{"formula": "amorphous phase of As2Se3", "case": "reaction As-Se + HF → As-F + H-Se of one molecule with one As-Se bond, post-reaction structure for a 2.4 Å scissile bond chosen as representative, where the attacked arsenic had 3 Se ligands and the leaving selenium bound 2 As at 100° to the bond", "xc": "r²SCAN+rVV10", "remark": "a learned potential made the glass", "q_Bader(attacked As) [e]": 0.98, "net Bader charge on the departing Se [e]": -0.03, "Bader charge on the F atom of the molecule [e]": -0.71, "q_Bader(transferred H) [e]": -0.06}